Simulation summary

Within r2SCAN, KTP-type AsNaO5Ti is found to have a formation energy of -2.29 eV per atom. Within r2SCAN, B3BeY2 (No. 25) is found to have a formation energy of -0.43 eV per atom. Within r2SCAN, C15 LaRh2 is found to have a density of 10.22 g/cm³, an energy above competing phases of -92 meV/atom, a cohesive energy of 5.67 eV/atom and a states at Fermi level of 0.41 per eV per atom. Within r2SCAN, AlBeRe2Si2 (No. 38) is found to have a formation energy of -0.32 eV per atom.